Calculated properties

## Zr3La2CaSr2O12 (P1)
hybrid DFT (HSE06) results
computed energy band gap: 5.10 eV

## In2PdBa (Cmcm)
r2SCAN+rVV10, for the best-conducting or the mean polarisation results
lowest plasmon energy for the most conductive or the average polarisation: 10.61 eV

## NiLaCa (Cmcm)
DFT (r2SCAN) results
volume: 29.4 Å³ per atom

## Pd8Ge2Si (C2/m), (40-1) slab
DFT (r2SCAN) results
E_vac − E_F: 4.58 eV

## Ni2Pd3 (C2/c), (110) surface
DFT (r2SCAN) results
surface energy γ: 1.77 J m-2

## Pb2Pa2O7 (Cmmm), gap: HSE06, wavelength: 589, thickness: 500
r2SCAN with independent particles and HSE06's gap results
polarization anisotropy of the absorption onset: 0.32 eV
α at λ = 589 nm: 0.00 per μm
theoretical maximum solar cell efficiency for a film 500 nm thick: 0.0 %
IPA optical dielectric constant: 5.18
Abbe coefficient: 23.0

## AlB (R3m)
isotropic Eliashberg theory in r2SCAN results
isotropic Eliashberg T_c: 2.1 K

## ZnSr2Si3 (Imm2), spin-orbit: if heavy
linear response in r2SCAN results
dimensionless e-ph coupling constant: 0.54